Si₀.₅Ge₀.₅(100)-(2×1), one Cl per dimer atom, with 1.6 Cl per nm² then replaced by F, 1.23 nm^2 surface supercell / r²SCAN+rVV10 (remark: from a provisional projection; one random arrangement of the alloy) / mean back-bond ICOHP before the modification step for surface silicon that takes up 1 added F (only bonds to germanium and silicon that remain intact): -5.27 eV / modified-surface average ICOHP of uncleaved back bonds to germanium and silicon, for surface silicon bound to 1 of the introduced fluorine atoms: -5.43 eV